Calculated properties

Within r²SCAN-D4/SMD//B3LYP-D4, the aqueous oxidation of the Si-As bond of Si(OH)3-AsH2 (a cluster model of arsenic-doped silicon) by H2O2 (3 further explicit waters, etchant at 1 mol/L, multistep oxidation) (remark: this method missed its lab check; the change with temperature is unreliable) is found to have a log₁₀(k_TST/s⁻¹) per bond (80 °C, [etchant] = 1 M) of 2.7.